DFT results

According to DFT-LDA, B$_{2}$NP [P3m1] has a formation energy from the elements of -0.6 eV/atom.
According to vdW-DF-cx, GeSi2O6 [C222] (+0.8% uniaxial strain along [001]) has a volume of 15 Å^3/atom.
According to DFT (PBEsol), W2Ag [Fmmm] has an a of 3.165 Å, a b lattice parameter of 4.371 Å, a unit cell dimension c of 13.90 Å, a crystallographic density D$_{x}$ of 16.42 g/cc and a mean distance to the closest neighbouring atom of 2.698 Å.
At the MACE-MPA-0 (machine-learned potential) level, GaB$_{3}$SbAs$_{3}$ [R3m] (Cm order with 50% unlike pairs) shows a ΔE relative to the R3m configuration of 0.000 meV/atom.